First-principles data

Task: estimate the HSE06 result for a neutral Mo-site vacancy (V_Mo) (site 3 of 3) in monoclinic WMo3S6Te2 (Pm, monoclinic) (24-atom cell, from the pure elements) (remark: doubtful: it includes the strain energy of another functional's geometry).
Answer: formation energy 5.65 eV

Q: What does r2SCAN+D3(BJ)-ATM give for a neutral N-site vacancy (V_N) (site 4 of 4) in monoclinic Sc6AlN7 (C2/m, monoclinic) (42-atom cell)?
A: The theoretical widest gap near the Fermi level is 0.682 eV and the theoretical gap between filled and empty levels is 0.000 eV.

Task: estimate the AM05 result for a neutral In-site vacancy (V_In) in cubic Cu7In (Fm-3m, cubic) (32-atom cell, In-rich) (remark: doubtful: it includes the strain energy of another functional's geometry).
Answer: formation energy 1.33 eV

Task: estimate the r2SCAN+D3(BJ) result for a neutral P vacancy (V_P) (site 1 of 4) in orthorhombic phosphorus (Amm2, orthorhombic) (24-atom cell, from the pure elements).
Answer: formation energy 0.89 eV

Task: estimate the HSE06 result for Sb substituting for S (next to 6 Sr) in Sr4PbS5 (I4/mmm) (1 in 25).
Answer: net spin moment of the cell 1 μB and largest spin moment on one atom 0.530 μB

Task: estimate the SOGGA result for a neutral Cd vacancy (site 3 of 3) in Cd3ZnSe2Te2 (Pm) (32-atom cell) (remark: doubtful: the moment doesn't fit the electron count, so bands are partly filled on this k-mesh).
Answer: net spin moment of the cell 0.592 μB and largest spin moment on one atom 0.086 μB

Task: estimate the r2SCAN result for monoclinic Mg2Cr2Fe4B7C (C2/m, monoclinic) (far pair).
Answer: largest spin moment on one atom 1.690 μB

Task: estimate the BLYP result for rhombohedral NiCuSn6 (R-3, rhombohedral).
Answer: density of states within about 0.4 eV of the Fermi level 0.459 states/eV per atom

Task: estimate the PBEsol+SOC result for trigonal Ta2MoCo9(0001) (P-3m1, trigonal) (6.2 Å film).
Answer: density of states within about 0.2 eV of the Fermi level 1.249 states/eV per atom, largest spin moment on one atom 0.881 μB and largest orbital moment on one atom, in size 0.040 μB

Q: What does r2SCAN give for neutral antisite In on the As sublattice (In_As) in monoclinic In3AlN3As (Pm, monoclinic) (32-atom cell)?
A: The mean outward shift of the defect site's first shell of neighbours is -0.071 Å and the largest shift of a host atom is 0.743 Å.

Q: What does r2SCAN-L give for a neutral Ti-site vacancy (V_Ti) in cubic Ti2NbSn (Fm-3m, cubic) (32-atom cell)?
A: The density of states within about 0.4 eV of the Fermi level is 0.838 states/eV per atom.

Task: estimate the vdW-DF3-opt1 result for orthorhombic Pd6AuZn2(010) (Fmmm, orthorhombic) (10.9 Å film).
Answer: density of states within about 0.2 eV of the Fermi level 0.628 states/eV per atom